KLaSn₂O₆ (P4/mmm) / r2SCAN meta-GGA / lowest optical phonon at the zone centre (negative if imaginary) 59.31 cm⁻¹
SnSi₁₁ (P4̄m2) / DFT (PBEsol) / lowest optical phonon at the zone centre (negative if imaginary) 63.57 cm⁻¹
In3GaAl2Sb6 (P-4m2), +1% biaxial strain in the (001) plane / DFT (PBEsol) / lowest optical phonon at the zone centre (negative if imaginary) 34.43 cm⁻¹
LaYGa₂O₆ (Fm3̄m) / MACE-MPA-0 (machine-learned potential) / lowest optical phonon at the zone centre (negative if imaginary) -274.5 cm⁻¹
Ga₂PAs (R3m), fixed In₂PAs cell / GFN1-xTB (tight binding) / lowest optical phonon at the zone centre (negative if imaginary) 65.90 cm⁻¹
Ti₃CN₂ (P3̄m1), +1.5% (0001) biaxial strain / DFT (PBE) / lowest optical phonon at the zone centre (negative if imaginary) 156.6 cm⁻¹
1T-HfSe2 (P-3m1), +1% biaxial strain in the (0001) plane / DFT-LDA / lowest optical phonon at the zone centre (negative if imaginary) 100.7 cm⁻¹
Mo6GaBi (Pm-3) / PET-OMAD-S (machine-learned potential) / lowest optical phonon at the zone centre (negative if imaginary) 111.4 cm⁻¹